Simulation summary

r²SCAN predicts that Nd2Fe2O3Se2 (I4/mmm) has a root-mean-square displacement of Nd along one axis at 298 K of 0.076 Å, a root-mean-square displacement of Fe along one axis at 298 K of 0.102 Å, a root-mean-square displacement of O along one axis at 298 K of 0.095 Å and a root-mean-square displacement of Se along one axis at 298 K of 0.091 Å.
r²SCAN predicts that Au2F8Sr (I422) has a cv at 298 K of 0.366 J g⁻¹ K⁻¹.
r²SCAN predicts that O6PtSrTe (P312) (remark: signs depend on the cell's orientation) has a piezoelectric polarisation per unit strain, e14 of -0.06 C/m² and a piezoelectric polarisation per unit strain, e22 of -0.24 C/m².
r²SCAN gives Ir3Si4 (Pnma) a phonon free energy Fph(50 K) of 48 meV atom⁻¹, a phonon free energy Fph(100 K) of 45 meV atom⁻¹, a phonon free energy Fph(200 K) of 33 meV atom⁻¹, a phonon free energy Fph(298 K) of 11 meV atom⁻¹, a phonon free energy Fph(600 K) of -96 meV atom⁻¹ and a phonon free energy Fph(1000 K) of -295 meV atom⁻¹.
HSE06+SOC predicts that CB electrons in ScSe2 (C2/m) has a Seebeck coefficient (1e+18 cm⁻³ doping, 900 K) of -486 μV K⁻¹, a Seebeck coefficient (1e+19 cm⁻³ doping, 900 K) of -424 μV K⁻¹, a Seebeck coefficient (1e+20 cm⁻³ doping, 900 K) of -235 μV K⁻¹ and a Seebeck coefficient (1e+21 cm⁻³ doping, 900 K) of -80 μV K⁻¹.
r²SCAN gives O7Se2Tb2 (P42/ncm) a root-mean-square displacement of Tb along one axis at 0 K of 0.031 Å, a root-mean-square displacement of Se along one axis at 0 K of 0.036 Å and a root-mean-square displacement of O along one axis at 0 K of 0.058 Å.
r2SCAN+SOC gives SSc4Te5 (C2/m) (remark: The undoped crystal's own electrons and holes change the coefficient by 10 μV/K or more up to 10²¹ per cm³ at 300 K, up to 10²¹ at 600 K and up to 10²¹ at 900 K, and the second set's often at heavier doping and lower temperature too. Those values, of which some even have their sign reversed, hang on the overlap, and on giving electrons and holes the same relaxation time. r2SCAN can close a real gap) a relaxation-time-normalized conductivity at 300 K (undoped, third-highest principal value) of 27 ×10¹⁸ per Ω m s, a relaxation-time-normalized conductivity at 600 K (undoped, third-highest principal value) of 25 ×10¹⁸ per Ω m s and a relaxation-time-normalized conductivity at 900 K (undoped, third-highest principal value) of 26 ×10¹⁸ per Ω m s.
r²SCAN predicts that MgO3Zn2 (Imm2) has a root-mean-square displacement of Mg along one axis at 0 K of 0.050 Å, a root-mean-square displacement of Zn along one axis at 0 K of 0.043 Å and a root-mean-square displacement of O along one axis at 0 K of 0.054 Å.
r2SCAN and r2SCAN+rVV10 predicts that ZnAl2Te3Se (P1) (remark: signs depend on the cell's orientation) has a linear electro-optic coefficient r21 of -0.17 pm/V, a linear electro-optic coefficient r31 of -0.15 pm/V, a linear electro-optic coefficient r62 of -0.12 pm/V, a linear electro-optic coefficient r61 of 0.08 pm/V, a linear electro-optic coefficient r12 of 0.06 pm/V and a linear electro-optic coefficient r53 of -0.05 pm/V.
HSE06+SOC predicts that Ru2VGa (Fm-3m) has an electrical conductivity per relaxation time σ/τ of the undoped material at 300 K of 2.4 ×10¹⁸ per Ω m s, an electrical conductivity per relaxation time σ/τ of the undoped material at 600 K of 5.0 ×10¹⁸ per Ω m s and an electrical conductivity per relaxation time σ/τ of the undoped material at 900 K of 8.8 ×10¹⁸ per Ω m s.
r²SCAN gives F5KPd2 (Pnma) a highest lattice vibrational frequency of 566 cm^-1, a zone-center wavenumber νLO of the highest longitudinal mode of 566 cm^-1, an average phonon frequency of 234 cm^-1, a Debye temperature θD from the average phonon frequency of 449 K, a widest phononic band gap of 25 cm^-1 and a ZPE of 43.6 meV atom⁻¹.
r²SCAN predicts that SrRh2(SeO3)4 (P2/m) has a highest lattice vibrational frequency of 847 cm^-1, an average phonon frequency of 369 cm^-1, a Debye temperature θD from the average phonon frequency of 708 K, a widest phononic band gap of 63 cm^-1, a ZPE of 68.7 meV atom⁻¹ and a cv at 298 K of 0.443 J g⁻¹ K⁻¹.
r²SCAN predicts that GaHo3S6 (Cmc21) (remark: signs depend on the cell's orientation) has a piezoelectric modulus d15 of 2.5 pC/N, a piezoelectric modulus d24 of -0.6 pC/N, a piezoelectric modulus d31 of -0.6 pC/N, a piezoelectric modulus d32 of -1.9 pC/N and a piezoelectric modulus d33 of 1.5 pC/N.
r2SCAN+SOC predicts that valence-band holes in sperrylite (As2Pt) (remark: The undoped crystal's own electrons and holes change the coefficient by 10 μV/K or more up to 10¹⁹ per cm³ at 600 K and up to 10¹⁹ at 900 K, and the second set's often at heavier doping and lower temperature too. Those values hang on the gap, and on giving electrons and holes the same relaxation time. r2SCAN usually makes a gap too narrow. HSE06 gives these bands a gap of 0.64 eV) has a Seebeck coefficient (1e+18 cm⁻³ doping, 600 K) of 176 μV K⁻¹, a Seebeck coefficient (1e+19 cm⁻³ doping, 600 K) of 406 μV K⁻¹, a Seebeck coefficient (1e+20 cm⁻³ doping, 600 K) of 234 μV K⁻¹ and a Seebeck coefficient (1e+21 cm⁻³ doping, 600 K) of 89 μV K⁻¹.
r²SCAN gives Bi2O4Zn (C2/m) an E_above_hull of 61 meV atom⁻¹, a cohesive energy of 3.81 eV atom⁻¹, a mass density of 8.62 g/cm3 and a DFT+SOC formation energy of -1.205 eV atom⁻¹.
r²SCAN predicts that KSbZn (P-6m2) has an ordinary refractive index of 3.424 and a refractive index for polarisation parallel to the c-axis of 2.049.
r2SCAN and r2SCAN+rVV10 predicts that Ba3Bi2N2Sr3 (P63/mmc) has an ε∞ of 9.38, an ε_ion of 19.8, a refraction index of 3.06, a n_max − n_min of 0.035, a normal-incidence reflectance below the band gap of 0.258 and an αel of 54.0 Å³ per formula unit.
r²SCAN predicts that AsCaNaO4 (Pnma) has a Fröhlich coupling constant α for electrons of 2.32, an e⁻ polaron binding energy of 144 meV, a polaron mass for electrons of 0.78 m_e and a ⟨ħω_LO⟩ of 60 meV.
r2SCAN+U and HSE06 predicts that Ca2F6Ni (P42/mnm) has an ε∞ of 2.09, an ε_ion of 3.82, a refraction index of 1.44, a n_max − n_min of 0.029, a normal-incidence reflectance below the band gap of 0.033 and an αel of 8.07 Å³ per formula unit.
r2SCAN and HSE06 predicts that AgCuF6Zn (P-31c) has an ε∞ of 5.99, an ε_ion of 6.23, a refraction index of 2.45, a n_max − n_min of 0.180, a normal-incidence reflectance below the band gap of 0.176 and an αel of 17.3 Å³ per formula unit.
r2SCAN+SOC predicts that electrons in Cd5SeS4 (R3m) has a Seebeck coefficient (1e+18 cm⁻³ doping, 900 K) of -398 μV K⁻¹, a Seebeck coefficient (1e+19 cm⁻³ doping, 900 K) of -211 μV K⁻¹ and a Seebeck coefficient (1e+20 cm⁻³ doping, 900 K) of -75 μV K⁻¹.
r2SCAN+rVV10 and r2SCAN predicts that SrLaAsS (R3m) (remark: signs depend on the cell's orientation) has a piezoelectric modulus d15 of -3.1 pC/N, a piezoelectric modulus d22 of 1.5 pC/N, a piezoelectric modulus d31 of 0.2 pC/N and a piezoelectric modulus d33 of -0.3 pC/N.
r²SCAN gives Al3Ru2 (I4/mmm) an ωp of 4.4 eV, a root-mean-square Fermi velocity of 0.66 ×10⁶ m/s, an electron–phonon coupling-weighted log-average phonon energy ħω_log of 25 meV, an Allen–Dynes root-mean-square phonon frequency ω2 of 30 meV, an Eliashberg function moment 2∫ω α²F(ω) dω of 150 meV² and an energy below which phonons contribute 50% of the EPC constant λ of 23 meV.
r²SCAN predicts that K3ScV2O8 (P-3m1) has a Fröhlich coupling constant α for electrons of 4.64, an e⁻ polaron binding energy of 260 meV, a polaron mass for electrons of 5.6 m_e, a hole Fröhlich parameter αh of 6.67 and a ⟨ħω_LO⟩ of 52 meV.
r²SCAN gives D019 Ni3Zr an ωp of 2.4 eV, a root-mean-square Fermi velocity of 0.23 ×10⁶ m/s, an electron–phonon coupling-weighted log-average phonon energy ħω_log of 18 meV, an Allen–Dynes root-mean-square phonon frequency ω2 of 23 meV, an Eliashberg function moment 2∫ω α²F(ω) dω of 77 meV² and an energy below which phonons contribute 50% of the EPC constant λ of 22 meV.
r²SCAN predicts that AsF3GaH2O4Rb (C2/c) has a √⟨u_a²⟩ of O at 298 K of 0.118 Å, an O rms displacement from equilibrium along b, ⟨u_b²⟩^(1/2), at 298 K of 0.155 Å, an rms vibrational amplitude of oxygen in the c direction at 298 K of 0.159 Å, a √⟨u_a²⟩ of F at 298 K of 0.113 Å, a F rms displacement from equilibrium along b, ⟨u_b²⟩^(1/2), at 298 K of 0.153 Å and an rms vibrational amplitude of fluorine in the c direction at 298 K of 0.128 Å.
r²SCAN gives AlCuSSe (Cc) (evaluated at temperature T = 300 K) a lattice thermal conductivity κL of an individual 100 nm crystallite along the a axis of 2.4 W/(m K), a lattice contribution to the thermal conductivity along b within one grain of size 100 nm of 2.2 W/(m K) and a single-grain lattice thermal conductivity κl (c axis, 100 nm grain) of 2.5 W/(m K).
r2SCAN+rVV10 and r2SCAN gives CdSe2Zn (R3m) a maximum squared thickness-shear coupling factor of 0.7 %, a largest thin-film piezoelectric coefficient e31,f of 0.17 C/m² and a maximum piezoelectric energy-harvesting figure of merit (FOM) of 0.3 GPa.
r2SCAN+SOC gives CB electrons in BaBi2O4 (R-3m) a Seebeck coefficient (1e+18 cm⁻³ doping, 900 K) of -804 μV K⁻¹, a Seebeck coefficient (1e+19 cm⁻³ doping, 900 K) of -606 μV K⁻¹, a Seebeck coefficient (1e+20 cm⁻³ doping, 900 K) of -408 μV K⁻¹ and a Seebeck coefficient (1e+21 cm⁻³ doping, 900 K) of -207 μV K⁻¹.
r²SCAN gives LaP2Rh2 (P4/nmm) a ħω_p,a of 3.7 eV and a c-axis plasma frequency of 2.1 eV.
r2SCAN+rVV10 predicts that La4N2S3 (C2/m) has an average second-order on-site IFC of La atoms of 163 N/m, an average second-order on-site IFC of N atoms of 147 N/m and an average second-order on-site IFC of S atoms of 82 N/m.
r2SCAN+SOC predicts that valence-band holes in As2O7SrZn (P21/c) (remark: The holes are so heavy that they may hop rather than move in bands, which the calculation assumes) has a Seebeck coefficient (1e+18 cm⁻³ doping, 900 K) of 833 μV K⁻¹, a Seebeck coefficient (1e+19 cm⁻³ doping, 900 K) of 635 μV K⁻¹, a Seebeck coefficient (1e+20 cm⁻³ doping, 900 K) of 436 μV K⁻¹ and a Seebeck coefficient (1e+21 cm⁻³ doping, 900 K) of 237 μV K⁻¹.